Computed values

* Ta_n cluster (n = 5) adsorbed on a 1T-phase HfS2 monolayer, most stable cluster geometry obtained, surface reaction not included: rev-vdW-DF2 (remark: the same calculation in r2SCAN+rVV10 missed its lab check) E_b/n relative to isolated adatoms (positive = attractive) 0.60 eV, energy per atom relative to the bulk metal 2.19 eV, per-atom atomization energy of the supported cluster, to free atoms and the bare surface 6.07 eV
* Ta(NH)Br5*-to-Ta(HBr)NBr4* step on an ε-TaN(10-11) slab terminated by N atoms: r²SCAN+rVV10//rev-vdW-DF2 (remark: this method puts whole depositions too far uphill) reaction energy at infinite separation of the adsorbed species 1.11 eV
* hydrolytic Ge–Ge scission of Ge(GeH3)(SiH3)(OH)-GeH3, a cluster model for SiGe, in water, microsolvated by 3 additional waters, in pure water, direct adduct-free channel, not the lowest channel located: PBE0-D3(BJ)/SMD//B3LYP-D4 (remark: this method missed its lab check; rough, as a constrained structure stands in for a saddle; ωB97M-V's barriers for Ge and SiGe are far above those from measured etch rates) ΔG‡(25 °C, largest rise from reactants or any earlier minimum) 148.0 kJ/mol
* a free-standing (-101) film of 7 cation layers cut from monoclinic (P21/c) Hf0.5Zr0.5O2, Hf and Zr in alternate planes, bare: r²SCAN+rVV10 (remark: the same calculation in HSE06 missed its lab check; the k-mesh can miss a band edge) E_vac − E_VBM(bulk) averaged over both surfaces 6.71 eV
* Pt(111) with adsorbed CH3CH2CH2CH2: rev-vdW-DF2 net atoms-in-molecules (AIM) charge of the adsorbate 0.09 e, ΔΦ_ads at an area of 1.29 nm² per adsorbate -0.60 eV, highest unscaled harmonic adsorbate frequency ω_max 3009 1/cm
* hydroxylated α-Al2O3(0001) surface (15.3 bridging OH nm⁻²), reaction O-H* + HfCl4 → O-HfCl3* + HCl (first ligand exchange), surface supercell of 1.37 nm²: r²SCAN+rVV10 (remark: not checked against measurements; other bonds change too) E(separated products) − E(separated reactants) -1.74 eV, product-complex energy relative to the separated reactants (products adsorbed, not yet desorbed) -2.46 eV, desorption energy of the gas-phase product 0.72 eV
* low-density amorphous InGaZnO4 (5.24 g/cm³), O atom (bonded to 3 In and 1 Ga; 3.43 Å from the defect) at interstitial H (charge -1; as a hydroxyl; nearest metals In at 2.5 Å, In at 2.7 Å, Zn at 2.8 Å, In at 2.8 Å and In at 3.1 Å): DFT-r2SCAN (remark: such values missed their lab check; a learned potential made the glass; metals trap two of the electrons, and in HSE06 such forms are almost never as stable as charge +1; includes a lasting rearrangement of the glass) ¹⁷O quadrupole coupling constant (C_Q) -2.82 MHz, quadrupole asymmetry parameter η 0.43
* 1L-MoS2 after adsorption of 11.5 H/nm², removal of one surface atom as H2S(g), cell area 1.40 nm²: RPBE//r²SCAN+rVV10 (remark: not checked against measurements; a rebuilt layer, which a real surface needn't reach; an upper bound) ΔE_rem (minimum over sites found, any ligands supplied by the surface) -1.77 eV
* single O-for-Al substitution in the uppermost atomic plane of Al(111), oxygen relaxes away from the ideal site: r²SCAN+rVV10 on rescaled rev-vdW-DF2 geometries (remark: the same calculation in rev-vdW-DF2 missed its lab check on pure metals; metastable, as the impurity lies lower away from the site) reaction energy for substituting O for Al, consuming H2O(g) and releasing H2(g) and Al(s) -0.93 eV, E_segr from a like site at 4.7 Å depth to this site (negative if exothermic) -0.43 eV
* N_O in amorphous In-Ga-Zn-O (In:Ga:Zn = 2:1:1), charge +1, as N bonded to an O, with O bonded to In at 2.02 Å, Zn at 2.15 Å, and N bonded to Zn at 1.94 Å, Zn at 1.98 Å, In at 2.18 Å: DFT-r2SCAN (remark: a learned potential made the glass; the holes would rather be in the valence band) length of the O–N bond 1.519 angstrom, maximum harmonic wavenumber ν̃_max of the defect atoms, host held fixed 790 1/cm, QTAIM charge of that O atom -0.85 e, QTAIM charge of that N atom -0.89 e
* amorphous SiO2 with 1.4 free OH per nm², etch step (*O)2SiF2 + HF(g) + HF(g) → (*O)SiF3 + *OH + HF(g) (HF breaking the Si-O back bond, with a second HF as the proton's relay; once the site has reacted with 1 HF), at the Si that starts bonded to F at 1.58, F at 1.58, O at 1.59 and O at 1.60 Å, whose 1.60 Å bond breaks, 1.45 nm² cell: HSE06-D3(BJ)//r²SCAN+rVV10 with a ωB97M-V cluster correction (remark: not checked against measurements; a better way to the gas may need less; one patch of a glass that a learned potential made; one site of one small amorphous model; the surface is metastable, as it has a lower form) desorption energy E_des of the volatile product 0.45 eV
* OH⁺ + CH2 + 2e⁻ fragmentation channel of gas-phase CH2OH under electron impact, parent molecule: hydroxymethyl radical: CCSD(T)//ωB97X-D3(BJ) (remark: not checked against measurements) thermodynamic threshold energy at 0 K 17.41 eV
* cubic BAs (space group F-43m), Na on B's site: DFT-HSE06 shortest Na–B bond length, q = -2 2.30 angstrom, off-center distance of the Na dopant, charge state -2 1.72 angstrom
* the gas-phase dissociative electron attachment e⁻ + Mo(CO)2(NO) → Mo(CO)2 + NO⁻: B2GP-PLYP-D3(BJ)//ωB97X-D3(BJ) (remark: not checked against measurements; spin-contaminated; a ground state's spin is unsure) thermodynamic threshold energy at 0 K 2.52 eV
* 2H-AlN, O–vacancy defect pair (O_N–V_Al), most stable configuration of each charge state: DFT-r2SCAN (remark: not checked against measurements) relaxation volume at charge -2, Fermi level at the top of the valence band 3.2 Å3, charge-state -2 relaxation volume, Fermi level pinned to the conduction band edge -10.2 Å3, change in formation energy per unit tensile biaxial strain in the (001) plane for charge state -2 with the Fermi level at the valence band maximum -323 meV/%, lowest slope of formation energy vs. tensile strain among defect orientations, uniaxial stress along [100], charge -2, Fermi level at the valence band maximum -121 meV/%, max. dE_f/dε over orientations (uniaxial stress ∥ [100], tensile ε > 0, q = -2, E_F = E_VBM) -104 meV/%
* W (110), bare, reaction HfCl4 → HfCl3* + Cl* at a full inhibitor layer of (dimethylamino)trimethylsilane (bound by SiMe3(NMe2) → SiC5H14N* + ½ H2; 2.0 per nm²), 10 Pa gas pressure, 1.48 nm² cell: transition-state theory on optB88-vdW//r²SCAN+rVV10 (remark: not checked against measurements; from a constrained structure, not a true saddle; the inhibitors move aside, over an unknown barrier; the product can fall back, so it assumes a further step that takes 1 s; the rate leaves out the wait in a deeper state, so may be far too fast; the top may be a constrained point on the way into the layer; with estimated vibrations) log10(r_net / s⁻¹) per site at 150 °C, competing reactions neglected -1.5, log10(r_net / s⁻¹) per site at 250 °C, competing reactions neglected -1.8, log10(r_net / s⁻¹) per site at 350 °C, competing reactions neglected -3.6
* HfF7³⁻ ion in water solution, capped trigonal prismatic, singlet: B3LYP-D4/C-PCM with no outer waters largest harmonic vibrational wave number ν̃ 497 1/cm
* Pt(110)/w-Al0.67Sc0.33N(0001)/Pt(110) capacitor in short circuit, 8-cation-plane alloy film, zigzag-chain minority-cation order, Pt (fcc) strained to match, abrupt contacts, single-domain state, planes indexed from the contact P points away from: r²SCAN+rVV10 (remark: not checked against measurements; the electrode is strained by up to 6.5%) local density of states at the Fermi energy in cation plane 7 0.0093 per eV per cation, local density of states at the Fermi energy in cation plane 8 0.019 per eV per cation
* an NbOI2-type monolayer of NbOCl2, at +2% strain along the halogen-bridged axis with the other axis held, uniform polarization reversal at fixed lattice: DFT-PBEsol (remark: not checked against measurements) switching barrier 17.63 meV per 8-atom cell
* polar o-phase of Hf0.5Zr0.5O2 (Pca2_1) with Ge substituting 6.25% of the cations and 3.12% of the O sites left vacant without charge compensation, fully relaxed, single Hf15Zr15Ge2O62 SQS: r²SCAN+rVV10 (remark: not checked against measurements) ⟨ε^S⟩, static relative permittivity 25.3, ε_∞ (mean) 4.96, static dielectric constant along the long a axis at fixed strain 26.1, b-axis static k value at fixed strain 23.8, ε_cc(0) at fixed strain, c being the polar axis 26.1
* EtOH adsorbed on a free monolayer of WSe2, not dissociated, surface concentration 0.66E14 cm-2: RPBE-D3//r²SCAN+rVV10 (remark: not checked against measurements) adsorption energy E_ads (negative = exothermic) -0.31 eV
* the gas-phase dissociation SnBrI3 → SnI3 + Br: PBE0-D3(BJ)//ωB97X-D3(BJ) (remark: not checked against measurements) dissociation energy at 0 K 2.83 eV
* gaseous GaCl(NEtMe), name: chloro(ethylmethylamido)gallium: ωB97X-D3(BJ) d(Ga–Cl) 2.176 angstrom, d(Ga–N) 1.832 angstrom, angle subtended at Ga by Cl and N 115 deg
* interstitial H near the interface of pseudomorphic Al0.25Ga0.75N on GaN(0001), 0.1 Å into the Al0.25Ga0.75N from interface 2, the N face, (000-1), of GaN against Al0.25Ga0.75N, bonded to 1 Ga + 1 N at charge +1, bonded to 1 Al + 2 Ga at charge -1: DFT-HSE06 (remark: one site in one model; this method missed its lab check; includes rebonding) offset ΔQ of the potential energy minima in the configuration coordinate diagram, +1/-1 8.7 amu^½ Å
* Ge on S's site in free-standing monolayer GeS (puckered): DFT-HSE06 (remark: the same atoms are lower as another defect; not checked against measurements) formation energy when neutral (from diamond-structure Ge and α-S) 2.47 eV, formation energy at q = 0 under germanium-rich conditions 2.02 eV, formation energy at q = 0 under sulfur-rich conditions 2.91 eV
* 4H-SiC, Ti–vacancy defect pair (Ti_Si–V_C), 4H polytype, charge -1, spin 1/2, on the hexagonal site of C and the quasi-cubic site of Si, about Cs symmetry, nucleus: Si with 4 C at 1.85 to 1.89 Å, 3.12 Å from the atom with the most spin, mean of 2 alike: DD-PBE0 on HSE06 geometries (remark: the isotropic part lacks core polarization) isotropic HFCC of ²⁹Si -10.8 MHz, A_dip(²⁹Si) (A∥ = A_iso + 2A_dip) 0.36 MHz
* Ir (space group Fm-3m, cubic), Ir-site Mg impurity at the 60° dislocation (b = 1/2⟨110⟩), 1/2⟨110⟩(111) slip system, dislocation line along ⟨110⟩, one defect every 8.1 Å along the dislocation: DFT-PBEsol (remark: the same calculation in r2SCAN missed its lab check in other metals) E_b to the dislocation, positive if attractive 0.72 eV
* one O atom filling a single Ti vacancy 3.8 Å beneath the Si/Ti-terminated (0001) facet of Ti5Si3, oxygen relaxes away from the ideal site: r²SCAN+rVV10 on rescaled rev-vdW-DF2 geometries (remark: the same calculation in rev-vdW-DF2 missed its lab check on pure metals; the slab may have a lower magnetic state) reaction energy for substituting O for Ti, consuming H2O(g) and releasing H2(g) and Ti(s) 2.72 eV
* P substituting for Si at the (011) twin boundary in MnP-type NiSi, substituting for Si 0.9 Å from the boundary plane, one solute atom per 0.66 nm²: DFT-r2SCAN (remark: not checked against measurements) segregation energy relative to a substitutional site in bulk NiSi (negative = favorable segregation) -0.04 eV
* wurtzite GaN doped with 29.2% Sc on the cation sites, fully relaxed, single Ga34Sc14N48 SQS: r²SCAN+rVV10 volume/cation 24.23 Å3, ratio of the c to the a lattice parameter 1.583, average internal parameter u 0.3846
* the gas-phase protolysis Ni(acac)2 + N2H4 → Ni(NH2NH)(acac) + Hacac, Hacac: acetylacetone (enol), acac: acetylacetonate: collision-limit rate theory on PBE0-D3(BJ)//ωB97X-D3(BJ) (ωB97X-V for some structures) (remark: the same calculation in ωB97M-V missed its lab check on rates; no saddle was found, and the real rate may be far lower; a ground state's spin is unsure; needs a change of spin, so may be far slower) upper bound on log10(k_∞/cm³ molecule⁻¹ s⁻¹) on the triplet surface at 100 °C -19.9, upper bound on log10(k_∞/cm³ molecule⁻¹ s⁻¹) on the triplet surface at 200 °C -17.6, upper bound on log10(k_∞/cm³ molecule⁻¹ s⁻¹) on the triplet surface at 300 °C -16.1, upper bound on log10(k_∞/cm³ molecule⁻¹ s⁻¹) on the triplet surface at 400 °C -15.0
* decomposition of surface-bound CH3C(CH)C(CH2)CH3 to surface-bound CH3C(C)C(CH2)CH3 and hydrogen adatom on Ru(10-15): RPBE//rev-vdW-DF2 barrier height from the adsorbed reactant to the transition state 0.21 eV